First-principles data

Within r2SCAN+rVV10, C4H5CoN9 [P21/c] is found to have an elastic tensor component C44 of 13.7 GPa, an elastic tensor component C55 of 10.8 GPa, an elastic tensor component C66 of 17.7 GPa, an elastic tensor component C15 of -8.9 GPa, an elastic tensor component C25 of -7.9 GPa and an elastic tensor component C35 of -6.3 GPa.
Within DFT (r2SCAN), Ca3 Ga2 Pt7 [R-3m] is found to have an elastic tensor component C11 of 234 GPa, an elastic tensor component C12 of 90.8 GPa, an elastic tensor component C13 of 95.0 GPa, an elastic tensor component C33 of 262 GPa, an elastic tensor component C44 of 49.7 GPa and an elastic tensor component C14 of 11.8 GPa.
C12H6N4 [P-1] was studied in r2SCAN+rVV10, where its elastic tensor component C45 equals -2.2 GPa, its elastic tensor component C46 equals 0.9 GPa and its elastic tensor component C56 equals -3.0 GPa.
Within DFT (r2SCAN), Fe7 Ga2 Y3 [R-3m] is found to have an elastic tensor component C11 of 182 GPa, an elastic tensor component C12 of 51.1 GPa, an elastic tensor component C13 of 53.1 GPa, an elastic tensor component C33 of 207 GPa, an elastic tensor component C44 of 64.2 GPa and an elastic tensor component C14 of 6.3 GPa.
B2 Fe1 Mo1 [Amm2] was studied in DFT (r2SCAN), where its elastic tensor component C44 equals 176 GPa, its elastic tensor component C55 equals 183 GPa and its elastic tensor component C66 equals 218 GPa.
Within DFT (r2SCAN), Cr1 Se1 Te3 V2 [Cm] is found to have an elastic tensor component C11 of 101 GPa, an elastic tensor component C12 of 38.0 GPa, an elastic tensor component C13 of 27.2 GPa, an elastic tensor component C22 of 107 GPa, an elastic tensor component C23 of 47.0 GPa and an elastic tensor component C33 of 118 GPa.
Mg4PdPt5 [Pmmm] was studied in DFT (r2SCAN), where its elastic tensor component C11 equals 251 GPa, its elastic tensor component C12 equals 124 GPa, its elastic tensor component C13 equals 81.5 GPa, its elastic tensor component C22 equals 184 GPa, its elastic tensor component C23 equals 135 GPa and its elastic tensor component C33 equals 260 GPa.
Within DFT (r2SCAN), Al11 Rh1 Y1 [C2/m] is found to have an elastic tensor component C46 of -10.5 GPa.
Within DFT (r2SCAN), Cu1 Ir8 [I4/mmm] is found to have an elastic tensor component C11 of 596 GPa, an elastic tensor component C12 of 192 GPa, an elastic tensor component C13 of 236 GPa, an elastic tensor component C33 of 559 GPa, an elastic tensor component C44 of 206 GPa and an elastic tensor component C66 of 142 GPa.
Ca3 In2 Sn4 [C2/m] was studied in DFT (r2SCAN), where its elastic tensor component C44 equals 9.4 GPa, its elastic tensor component C55 equals 18.6 GPa, its elastic tensor component C66 equals 22.3 GPa, its elastic tensor component C15 equals -2.4 GPa, its elastic tensor component C25 equals -4.9 GPa and its elastic tensor component C35 equals -6.3 GPa.
Within r2SCAN+rVV10, Ir2 La6 Se3 Te1 [C2/m] is found to have an elastic tensor component C46 of -1.7 GPa.
Within r2SCAN+rVV10, Cr1 In1 S3 [Cmc21] is found to have an elastic tensor component C11 of 125 GPa, an elastic tensor component C12 of 21.5 GPa, an elastic tensor component C13 of 49.1 GPa, an elastic tensor component C22 of 45.2 GPa, an elastic tensor component C23 of 19.9 GPa and an elastic tensor component C33 of 155 GPa.
Ag2 F6 Hf1 [P21/c] was studied in DFT (r2SCAN), where its elastic tensor component C46 equals 0.4 GPa.
Cs2 Pa1 Rb1 Se4 [P2/m] was studied in r2SCAN+rVV10, where its elastic tensor component C44 equals 19.1 GPa, its elastic tensor component C55 equals 9.7 GPa, its elastic tensor component C66 equals 15.2 GPa, its elastic tensor component C15 equals 1.1 GPa, its elastic tensor component C25 equals 6.1 GPa and its elastic tensor component C35 equals -1.6 GPa.
Within r2SCAN+rVV10, C8H20Cl4N2Pb [P21/c] is found to have an elastic tensor component C46 of -1.1 GPa.
Within DFT (r2SCAN), As4 Mn5 [I4/m] is found to have an elastic tensor component C16 of 8.7 GPa.